Computed values

When Sr6Au3N (strontium gold nitride) in No. 14 is calculated with DFT-HSE06, the calculated band gap is 0.00 eV.

We ran DFT-r2SCAN on Sc2Ni3Ge (scandium nickel germanide) in No. 166 and found that its atomic volume is 14.1 Å^3/atom.

We ran DFT-r2SCAN on intermetallic BaRh2Sn in No. 194 and found that its DOS at the Fermi level is 0.64 per eV per atom.

We ran DFT-r2SCAN on intermetallic Mg5Rh2Zn5 in No. 12 and found that its resistivity–mean free path product along the worst axis is 24.0 ×10⁻¹⁶ Ω m².

When Mg2CoSi2 in C2/m is calculated with DFT-r2SCAN, the volume-normalised absorption cross-section of a small spherical particle in water over 400–700 nm is 13 μm²/μm³ and the volume-normalised absorption cross-section of a small spherical particle in water over 700–1350 nm is 6.6 μm²/μm³.

We ran DFT-r2SCAN on Cs2NaIrF6 (cesium sodium iridium fluoride) in No. 166 and found that its 5p orbital population per Cs atom (occupied states) is 5.9, its occupied Cs 5p band centre relative to the VBM is -7.66 eV, its 5d orbital population per Ir atom (occupied states) is 7.0, its occupied Ir 5d band centre relative to the VBM is -1.81 eV, its 2p orbital population per F atom (occupied states) is 5.7 and its occupied F 2p band centre relative to the VBM is -4.75 eV.

We ran r2SCAN+rVV10 on Na4AgBr5 (sodium silver bromide) in No. 71 and found that its elastic constant C44 is 10.2 GPa, its elastic constant C55 is 19.8 GPa and its elastic constant C66 is 10.5 GPa.

We ran r2SCAN+rVV10 on Ac1 As1 Se1 Sr1 in No. 160 and found that its atomic volume is 32.1 Å^3/atom.